Simulation summary

formula; space group; functional; lowest optical phonon at the zone centre (negative if imaginary) [cm⁻¹]
AgSbS; Pnma; DFT-PBEsol; 17.16